Relaxed structures from a DFT study of an N vacancy near the interface of Si3N4 on GaN(1-100)

They can include metastable forms and reference structures, such as a clean host or a free molecule. Learned potentials proposed many of the starting structures, and made any amorphous part.

A periodic cell (Ga160H36N299Si100, charge +1), relaxed in HSE06:
595
Lattice="12.7344 10.3688 0 -12.7344 10.3688 0 -0.7444 -0.0573 24.4299" pbc="T T T"
Ga -8.039 12.778 0.441
Ga -4.943 12.961 0.447
Ga -1.8 2.437 0.522
N 4.569 4.46 0.517
Ga -1.793 12.809 0.523
Ga 4.685 12.793 0.452
Ga 7.783 12.963 0.45
N 4.559 14.84 0.531
N -11.304 9.618 0.623
N 1.432 9.603 0.622
Ga 1.457 2.519 0.657
N -5.043 4.61 0.702
N 1.292 4.566 0.698
N -1.887 9.691 0.691
N 10.844 9.692 0.693
Ga 1.467 12.899 0.658
N 1.294 14.95 0.699
N -5.043 14.977 0.7
N -1.903 4.459 0.754
N -1.906 14.828 0.752
Ga -1.902 7.729 0.926
Ga 1.273 7.69 0.914
Ga -8.182 7.754 0.931
Ga 4.564 7.755 0.932
N -8.003 9.7 0.857
N 4.733 9.688 0.858
Ga -1.897 18.095 0.928
Ga 1.28 18.059 0.909
Ga -5.021 7.712 0.962
Ga 7.72 7.715 0.961
N -4.964 9.652 0.979
N 7.767 9.652 0.981
Ga 2.966 5.153 1.448
Ga -0.193 10.338 1.518
Ga 12.538 10.334 1.518
N -3.396 12.32 1.542
N 9.337 12.32 1.543
N -0.193 1.923 1.554
Ga -9.704 10.341 1.639
Ga 3.031 10.346 1.637
N -9.639 12.33 1.607
N -0.191 12.29 1.555
N 3.095 12.301 1.6
N -6.48 12.361 1.577
N 6.253 12.359 1.581
Ga 2.954 15.509 1.577
Ga -3.458 5.139 1.738
Ga 6.112 5.132 1.682
Ga -0.295 5.15 1.688
Ga -3.378 10.381 1.733
Ga 9.354 10.381 1.734
Ga -3.453 15.508 1.738
Ga -0.291 15.518 1.692
Ga 6.103 15.5 1.686
N -6.631 7.069 1.839
N -0.318 7.102 1.847
N 2.916 7.056 1.768
N 6.104 7.062 1.838
Ga -6.511 10.422 1.791
Ga 6.22 10.424 1.794
N -0.318 17.477 1.848
N 2.914 17.462 1.756
N -3.45 7.077 1.878
N -3.451 17.446 1.878
Ga -0.217 2.537 3.429
Ga 3.029 2.565 3.449
N -0.206 9.718 3.422
Ga -6.547 12.936 3.449
Ga -3.394 12.926 3.442
Ga -0.213 12.914 3.434
Ga 3.022 12.934 3.446
Ga 9.337 12.924 3.443
N 2.97 14.888 3.442
N -0.205 20.099 3.424
N -3.424 4.497 3.547
N -0.225 4.494 3.511
N -9.757 9.711 3.474
N 2.976 9.692 3.471
Ga 6.18 12.943 3.455
N -6.63 14.877 3.507
N -3.437 14.867 3.547
N -0.245 14.866 3.512
N 6.129 14.882 3.51
Ga 2.938 7.738 3.575
Ga 6.131 7.749 3.618
Ga -6.605 7.754 3.621
Ga -3.424 7.755 3.647
Ga -0.263 7.766 3.615
Ga 9.312 7.754 3.647
N -6.569 9.723 3.587
N -3.378 9.717 3.552
N 6.163 9.709 3.587
N 9.355 9.717 3.553
Ga -0.256 18.133 3.62
Ga 2.938 18.107 3.571
N -1.794 1.932 4.391
N 1.411 1.962 4.364
Ga -8.183 10.349 4.443
Ga 10.96 10.348 4.425
Ga -11.355 10.351 4.381
Ga -1.772 10.35 4.424
Ga 1.376 10.352 4.381
Ga 4.552 10.353 4.442
N -8.147 12.321 4.41
N -4.975 12.306 4.41
N -1.798 12.298 4.39
N 1.4 12.302 4.367
N 4.59 12.301 4.409
N 7.761 12.303 4.41
Ga 1.37 15.513 4.405
Ga 4.535 15.528 4.432
Ga -1.833 5.146 4.467
Ga 4.541 5.146 4.453
Ga -5.019 5.156 4.463
Ga 1.321 5.157 4.459
N -8.211 7.115 4.495
N -5.021 7.108 4.528
N -1.829 7.099 4.533
N 1.357 7.091 4.482
N 4.513 7.087 4.491
N 7.708 7.104 4.528
Ga -4.969 10.355 4.472
Ga 7.761 10.354 4.472
Ga -5.017 15.525 4.467
Ga -1.826 15.514 4.462
N -1.833 17.471 4.532
N 1.352 17.474 4.481
Ga 1.387 2.553 6.249
N -11.359 9.712 6.225
N 1.375 9.7 6.225
Ga 1.387 12.931 6.236
Ga -1.801 2.553 6.26
N -5.011 4.515 6.291
N -1.82 4.505 6.295
N 1.383 4.509 6.267
N 4.543 4.517 6.275
Ga -1.829 7.743 6.347
Ga 1.364 7.748 6.317
Ga -8.194 7.755 6.321
Ga -5.013 7.75 6.345
Ga 4.538 7.751 6.327
Ga 7.721 7.751 6.345
N -8.19 9.717 6.269
N -4.981 9.706 6.284
N -1.781 9.7 6.261
N 4.543 9.703 6.265
N 7.751 9.704 6.284
N 10.951 9.701 6.262
Ga -8.162 12.933 6.276
Ga -4.983 12.935 6.271
Ga -1.798 12.925 6.258
Ga 4.572 12.942 6.262
Ga 7.748 12.936 6.27
N -5.015 14.883 6.291
N -1.824 14.875 6.294
N 1.38 14.884 6.253
N 4.552 14.894 6.271
Ga -1.828 18.109 6.346
Ga 1.363 18.114 6.305
N -0.197 1.92 7.186
Ga -3.425 5.142 7.229
Ga -0.228 5.139 7.213
Ga 2.965 5.159 7.223
N -6.608 7.117 7.244
N -3.426 7.095 7.246
N -0.224 7.091 7.22
N 2.949 7.108 7.225
N 6.124 7.113 7.242
Ga -12.931 10.331 7.191
Ga -9.784 10.346 7.183
Ga -3.379 10.338 7.176
Ga -0.195 10.335 7.19
Ga 2.951 10.349 7.178
Ga 9.353 10.338 7.176
Ga -6.583 10.353 7.169
Ga 6.148 10.355 7.166
N -9.761 12.304 7.188
N -6.577 12.311 7.209
N -3.388 12.293 7.192
N -0.196 12.288 7.185
N 2.974 12.303 7.182
N 6.155 12.309 7.207
N 9.346 12.293 7.192
Ga -6.59 15.531 7.231
Ga -3.42 15.51 7.228
Ga -0.215 15.506 7.197
Ga 2.964 15.526 7.205
Ga 6.137 15.53 7.224
N -3.429 17.464 7.245
N -0.224 17.463 7.219
N 2.949 17.482 7.222
N -0.209 4.484 9.036
Ga -0.243 7.726 9.05
Ga -9.783 7.754 9.05
N -9.775 9.712 9.011
N -6.583 9.725 8.976
N -3.389 9.68 8.983
N -0.181 9.681 9.023
N 2.959 9.711 9.007
N 6.15 9.724 8.974
N 9.344 9.68 8.983
Ga -9.753 12.949 9.043
Ga 2.981 12.953 9.034
N -0.21 14.856 9.031
N 2.983 14.902 9.05
Ga -0.242 18.092 9.046
N -0.182 20.051 9.024
Ga -0.192 2.531 9.055
Ga -3.389 2.551 9.052
N -3.44 4.499 9.064
N 2.983 4.53 9.056
Ga -3.449 7.725 9.081
Ga -6.602 7.768 9.079
Ga 2.952 7.757 9.054
Ga 6.131 7.769 9.08
Ga -3.387 12.92 9.052
Ga -0.191 12.904 9.05
Ga -6.57 12.958 9.072
Ga 6.162 12.961 9.067
N -6.592 14.903 9.061
N -3.441 14.869 9.063
N 6.145 14.904 9.06
Ga -3.449 18.093 9.08
N -1.843 7.046 9.94
N 1.351 7.092 9.948
Ga -4.977 10.349 9.874
Ga -1.799 10.289 9.911
Ga 7.756 10.35 9.873
Ga 10.934 10.287 9.912
Ga -8.167 10.399 9.874
Ga 4.566 10.402 9.872
N -1.843 17.416 9.94
N 1.351 17.462 9.948
N -1.787 1.875 9.97
N 1.418 1.907 9.994
Ga -1.826 5.093 9.956
Ga 1.377 5.132 9.97
Ga -5.026 5.154 10.046
Ga 4.577 5.175 10.022
N -8.201 7.128 9.984
N -5.04 7.105 10.038
N 4.533 7.127 9.983
N 7.693 7.105 10.037
Ga -11.338 10.32 9.996
Ga 1.397 10.323 9.994
N -1.785 12.244 9.968
N -4.972 12.313 9.996
N 1.418 12.277 9.991
N 7.761 12.313 9.994
N -8.18 12.359 10.009
N 4.553 12.361 10.006
Ga -5.024 15.522 10.046
Ga -1.823 15.462 9.951
Ga 1.378 15.5 9.964
Ga 4.575 15.543 10.016
N -4.975 9.683 11.638
N 7.759 9.683 11.637
N -8.119 9.778 11.643
N 4.614 9.778 11.641
N -1.786 9.585 11.688
N 10.948 9.585 11.689
Ga -1.76 2.456 11.831
Ga 1.459 2.521 11.842
N -1.833 4.398 11.755
N 1.406 4.466 11.788
Ga -1.902 7.642 11.766
Ga 1.296 7.734 11.757
Ga -8.249 7.821 11.787
Ga 4.486 7.823 11.788
Ga -1.759 12.826 11.829
Ga 1.46 12.892 11.839
N -1.833 14.768 11.753
N 1.406 14.836 11.785
Ga -1.901 18.011 11.765
Ga 1.297 18.101 11.756
N -5.076 4.546 11.906
N 4.61 4.616 11.883
Ga -5.081 7.761 11.899
Ga 7.653 7.761 11.898
N -11.301 9.691 11.855
N 1.434 9.691 11.853
Ga -8.168 13.037 11.878
Ga -4.935 12.962 11.862
Ga 4.566 13.039 11.874
Ga 7.798 12.962 11.861
N -5.076 14.915 11.906
N 4.61 14.985 11.881
Ga -6.508 10.412 12.545
Ga 6.226 10.413 12.544
N -0.301 6.96 12.635
Ga -3.374 10.144 12.621
Ga 9.359 10.144 12.621
N -6.559 12.334 12.648
N 6.173 12.334 12.646
N -0.3 17.329 12.635
Ga -0.236 4.96 12.713
N 2.855 7.099 12.703
Ga -0.228 10.246 12.749
Ga -0.235 15.329 12.71
N 2.855 17.468 12.705
N -0.096 1.85 12.754
Ga -3.403 4.957 12.791
Ga 2.944 5.165 12.765
N -3.464 6.94 12.766
Ga -12.963 10.244 12.75
Ga -9.596 10.331 12.768
Ga 3.138 10.333 12.767
N -3.351 12.104 12.788
N 9.382 12.104 12.789
N -0.095 12.22 12.753
Ga -3.401 15.326 12.79
Ga 2.944 15.533 12.764
N -3.464 17.309 12.764
N -6.732 7.369 12.935
N 6.002 7.369 12.933
Ga -6.615 5.299 13.044
Ga 6.121 5.3 13.044
N -9.7 12.296 12.981
N 3.034 12.297 12.981
H -6.567 12.508 13.652
H 6.166 12.51 13.65
N -8.888 9.161 14.136
N 3.846 9.161 14.134
H -0.768 9.871 14.138
H -0.768 20.241 14.14
Si -10.061 7.978 14.23
Si 2.674 7.979 14.228
N -3.77 9.195 14.203
N 8.963 9.195 14.203
Si -0.297 7.42 14.301
Si -0.296 17.788 14.302
N -3.433 3.881 14.372
N -0.31 4.045 14.354
N 3.172 4.346 14.415
Si -3.457 7.54 14.444
Si -7.276 8.551 14.354
Si 5.458 8.552 14.352
N -6.36 9.967 14.37
N 6.374 9.968 14.369
N -3.433 14.25 14.37
N -0.31 14.415 14.353
N 3.173 14.716 14.414
Si -3.456 17.909 14.443
Si -3.152 2.191 14.51
Si -0.105 2.384 14.461
Si -3.151 12.56 14.509
Si -0.104 12.755 14.46
N 1.061 8.447 14.613
N 1.061 18.816 14.614
Si -9.824 13.034 14.652
Si 2.911 13.035 14.652
N -1.853 7.506 14.962
N -6.716 15.368 14.991
N 6.018 15.368 14.992
N -1.853 17.875 14.961
N -1.567 1.775 15.12
N -1.566 12.145 15.119
Si -4.854 10.039 15.184
Si 7.88 10.039 15.184
N 1.4 2.148 15.397
N 0.288 6.29 15.427
N 1.4 12.519 15.397
N 0.287 16.659 15.428
H -1.561 0.855 15.541
Si 4.476 4.425 15.526
N -4.313 6.318 15.489
H -1.56 11.226 15.542
Si 4.476 14.794 15.528
N -4.313 16.688 15.487
N -4.147 11.596 15.625
N 8.586 11.596 15.626
N 2.878 7.151 15.691
N 2.878 17.52 15.694
N -7.158 7.577 15.754
N 5.577 7.577 15.752
N -8.467 13.027 15.81
N 4.266 13.028 15.812
Si -3.557 4.681 15.856
Si -0.365 4.826 15.852
H -1.796 7.27 15.945
Si -3.556 15.051 15.855
Si -0.364 15.195 15.853
H -1.796 17.641 15.944
Si -5.976 6.306 16.032
Si 6.76 6.307 16.03
Si 1.276 7.449 16.095
Si 1.276 17.819 16.097
N -1.961 4.854 16.517
N -5.037 9.042 16.543
N 7.696 9.043 16.544
H -5.409 13.889 16.461
H 7.324 13.89 16.464
N -1.961 15.224 16.515
Si -8.537 7.119 16.694
Si 4.198 7.119 16.692
H -6.01 8.786 16.674
H 6.723 8.788 16.675
N -4.482 3.557 16.881
N -10.514 10.481 16.907
N 2.221 10.483 16.903
N -4.481 13.926 16.879
N 4.265 5.376 16.986
N 4.265 15.745 16.988
Si 1.613 1.758 17.14
H 1.572 4.872 17.123
Si 1.613 12.129 17.141
H 1.572 15.239 17.124
N 0.634 4.503 17.238
N 0.634 14.872 17.239
Si -4.085 12.249 17.291
Si 8.648 12.249 17.293
Si -8.319 12.614 17.474
Si 4.414 12.616 17.476
N 0.791 8.026 17.57
H -2.83 9.78 17.597
H 9.903 9.781 17.598
N 0.791 18.395 17.573
N -6.126 6.261 17.894
N 6.61 6.261 17.891
Si -4.209 9.468 17.95
Si -11.702 9.725 17.865
Si 1.032 9.725 17.86
N -0.696 9.948 17.946
N -0.696 20.317 17.949
Si 8.525 9.468 17.95
N -7.96 10.976 18.036
N 4.774 10.977 18.035
Si -1.872 5.338 18.127
N -8.893 8.104 18.081
N 3.842 8.104 18.077
Si -9.31 9.847 18.104
Si 3.424 9.849 18.101
N -9.895 12.895 18.14
N 2.839 12.895 18.144
Si -1.872 15.708 18.126
Si 5.375 5.094 18.246
N -7.117 13.662 18.237
N 5.615 13.663 18.241
N 0.233 1.998 18.271
N -2.641 2.112 18.281
N -1.828 7.032 18.313
N -5.003 11.037 18.298
N 7.73 11.037 18.3
N 0.233 12.367 18.272
N -2.64 12.48 18.28
Si 5.372 15.463 18.251
N -1.829 17.401 18.314
Si -0.656 8.214 18.469
Si -0.656 18.583 18.472
Si -1.239 1.049 18.708
Si 0.364 3.697 18.723
Si -1.238 11.418 18.708
Si 0.364 14.067 18.726
H 2.339 6.19 18.862
H 2.338 16.558 18.859
N -3.401 5.13 18.977
N -4.278 8.075 18.962
N 8.455 8.075 18.962
Si -6.529 10.648 19.022
Si 6.203 10.649 19.025
N -3.403 15.5 18.975
N -1.164 4.213 19.244
N -10.648 9.85 19.245
N 2.087 9.85 19.24
N -1.165 14.583 19.243
Si -5.882 7.51 19.271
Si 6.852 7.511 19.271
Si -2.778 3.516 19.409
Si -3.202 6.839 19.389
Si 3.424 7.004 19.407
N -6.696 9.009 19.401
N 6.037 9.009 19.402
Si -2.778 13.885 19.407
Si -3.202 17.208 19.389
Si 3.42 17.371 19.409
N 4.773 5.862 19.703
N 4.769 16.229 19.709
Si 2.754 2.89 19.857
N 1.563 4.172 19.916
H -5.231 4.353 19.896
Si -6.945 13.141 19.902
Si 5.788 13.144 19.908
Si 2.751 13.259 19.862
N 1.561 14.541 19.921
H -5.234 14.724 19.894
N -0.149 8.371 20.078
H -7.396 8.935 20.133
H 5.337 8.935 20.134
N -0.15 18.741 20.082
N -1.686 10.832 20.365
N 11.05 10.836 20.366
Si -11.255 8.925 20.521
Si 1.48 8.927 20.515
N -6.718 11.548 20.508
N 6.012 11.548 20.51
N -8.426 13.643 20.499
N 4.306 13.644 20.505
N -5.788 14.218 20.589
N 6.952 14.213 20.59
N -9.92 7.829 20.812
N 2.819 7.833 20.81
N -3.288 2.83 20.934
H -0.663 3.337 20.948
N -3.293 13.198 20.931
H -0.668 13.715 20.949
N -2.766 6.886 21.01
N -5.855 7.231 21.002
N 6.878 7.232 21.002
N -10.629 12.187 20.998
N 2.103 12.184 21.001
N -2.769 17.254 21.011
Si 4.788 4.805 21.1
Si 4.777 15.175 21.111
H -2.055 6.181 21.215
Si -0.863 9.51 21.166
H -2.06 16.548 21.22
Si -0.864 19.881 21.168
H -5.757 6.271 21.291
H 7.007 6.275 21.29
H -9.99 11.492 21.352
H 2.749 11.499 21.363
Si 1.753 4.981 21.457
Si 1.748 15.346 21.468
Si -2.119 1.71 21.559
N -0.643 2.541 21.576
Si -2.122 12.079 21.556
N -0.647 12.91 21.564
N -12.043 9.78 21.813
N 0.694 9.773 21.811
N 3.354 5.231 21.864
Si -4.717 13.605 21.875
Si 8.019 13.603 21.877
N 3.349 15.6 21.878
Si 0.957 2.322 22.152
Si 0.948 12.687 22.152
Si -6.847 11.381 22.294
Si 5.884 11.383 22.297
N 1.156 6.387 22.351
Si -2.957 7.827 22.385
Si -5.798 8.267 22.44
Si 6.933 8.27 22.44
N 1.158 16.751 22.365
Si -2.96 18.196 22.386
H -1.168 3.899 22.474
Si 2.615 7.447 22.494
N -1.762 9.059 22.528
H -1.17 14.278 22.47
Si 2.622 17.804 22.498
N -1.765 19.429 22.528
N 1.222 3.921 22.664
N -4.223 9.031 22.65
N 8.509 9.032 22.652
N -6.992 9.592 22.673
N 5.739 9.591 22.673
N 1.216 14.282 22.667
N -7.156 15.221 22.683
N 5.576 15.22 22.686
N -4.289 4.599 22.863
N -1.285 4.842 22.87
N -5.622 12.478 22.907
N 7.113 12.475 22.909
N -4.29 14.971 22.859
N -1.283 15.218 22.869
N -10.047 9.175 23.108
N 2.688 9.176 23.109
N -2.605 11.69 23.196
N 10.132 11.689 23.199
N -8.306 11.622 23.302
N 4.429 11.624 23.308
Si 0.324 5.199 23.407
Si 4.077 5.297 23.414
Si -2.904 10.02 23.383
Si 9.828 10.019 23.385
Si -11.514 10.076 23.384
Si 1.216 10.075 23.382
Si 0.33 15.559 23.429
Si 4.073 15.664 23.434
Si -5.744 5.333 23.523
Si -8.552 9.919 23.528
Si 4.183 9.924 23.53
Si -5.741 15.705 23.522
N 1.038 1.388 23.566
Si -2.787 5.158 23.58
N -5.841 7.03 23.646
N 6.882 7.032 23.647
N 1.015 11.751 23.564
Si -2.784 15.528 23.58
N -2.842 6.82 23.732
N -8.99 6.926 23.684
N 3.713 6.912 23.696
N -2.853 17.19 23.734
H 0.024 6.802 24.089
H 0.012 17.201 24.077
H -5.769 9.848 24.424
H 6.962 9.85 24.426
